Q: What does PBEsol give for tetragonal CdAg₂SiS₄ (I-42m)?
A: The m_e* is 0.17 m₀.

Task: estimate the WC result for triclinic In₄Ag₄Se₃S₅ (P1).
Answer: m_e* 0.07 m₀

Task: estimate the r2SCAN result for tetragonal CdLiAgSiSe₄ (I-4).
Answer: m_e* 0.19 m₀

Task: estimate the r2SCAN result for orthorhombic SnCaSrO₄ (Cmcm).
Answer: m_e* 0.37 m₀

Q: What does LDA give for monoclinic AlAsO₄ (P2₁)?
A: The m_e* is 0.55 m₀.

Task: estimate the LAK result for a freestanding sheet of trigonal Mo₂HfO₈ (P-3m1) (2 layers).
Answer: m_e* 0.71 m₀

Q: What does r2SCAN give for tetragonal TaCuAg₂Te₄ (P-42m)?
A: The m_e* is 1.03 m₀.

Task: estimate the PBEsol result for Ba2SrSi3O9 (R-3m).
Answer: m_e* 0.42 m₀

Task: estimate the r2SCAN+D3(BJ) result for monoclinic Zr₃SSe₅ (Cm) (remark: doubtful).
Answer: m_e* 0.54 m₀

Q: What does AM05 give for cubic GaIrTiCa (F-43m) (remark: doubtful)?
A: The m_e* is 0.98 m₀.

Task: estimate the HSE06 result for rhombohedral SnCdO₃ (R3c).
Answer: m_e* 0.21 m₀

Task: estimate the r2SCAN result for rhombohedral Ag₃Cs₃As₂ (R-3m).
Answer: m_e* 0.42 m₀

Task: estimate the LDA result for a freestanding sheet of monoclinic Zr₂Hf₃S₅Se₅ (Cm) (1 layer) (remark: doubtful).
Answer: m_e* 0.38 m₀

Q: What does rev-vdW-DF2 give for monoclinic CdPb₂O₂Cl₂ (C2/m)?
A: The m_e* is 0.51 m₀.

Task: estimate the PBEsol result for orthorhombic Au₄Cs₂AsP (Amm2).
Answer: m_e* 0.20 m₀

Q: What does r2SCAN give for LiNaPb2Br5Cl (P1)?
A: The m_e* is 1.15 m₀.

Q: What does HSE06 give for tetragonal NbCs₂FrO₄ (I-42m)?
A: The m_e* is 0.45 m₀.

Q: What does SCAN+rVV10 give for monoclinic InK₄BrCl₄ (Cm) (remark: doubtful)?
A: The m_e* is 0.67 m₀.

Q: What does r2SCAN give for trigonal PbRaTeO₆ (P312)?
A: The m_e* is 0.42 m₀.

Q: What does AM05 give for monoclinic SnZn₂Mg₂SiO₈ (C2/m)?
A: The m_e* is 0.31 m₀.

Task: estimate the PBEsol result for tetragonal InAsO₄ (I4₁/amd).
Answer: m_e* 0.22 m₀

Task: estimate the GLLB-SC result for monoclinic Ga₄SeSTe₄ (Cm) (remark: doubtful).
Answer: m_e* 0.17 m₀

Q: What does HISS give for rhombohedral CuK₂Rb₃AsP (R3m)?
A: The m_e* is 0.23 m₀.

Task: estimate the HSE06 result for hexagonal ZnRbP (P6₃/mmc).
Answer: m_e* 0.19 m₀

Q: What does r2SCAN give for orthorhombic Al₃GaInP₅ (Imm2) (remark: doubtful)?
A: The m_e* is 0.34 m₀.

Q: What does rev-vdW-DF2 give for a freestanding sheet of monoclinic GaIn₃Se₄ (Pm) (2 layers)?
A: The m_e* is 0.14 m₀.

Task: estimate the r2SCAN+SOC result for tetragonal Ba₂Ca₂SbBiS (I4mm).
Answer: m_e* 0.20 m₀

Task: estimate the PBEsol+D3(BJ) result for trigonal Li₂TeCl₆ (P-31m).
Answer: m_e* 1.26 m₀

Task: estimate the HSE06 result for tetragonal Cu₃LiCl₄ (I-42m).
Answer: m_e* 0.37 m₀

Q: What does optPBE-vdW give for orthorhombic Bi₂BaO₆ (Fddd)?
A: The m_e* is 0.43 m₀.

Task: estimate the rVV10 result for orthorhombic CoTeMoO₆ (P2₁2₁2) (remark: not the ground state; doubtful).
Answer: m_e* 7.24 m₀

Task: estimate the SOGGA result for NaAgGa2Se4 (I-4).
Answer: m_e* 0.12 m₀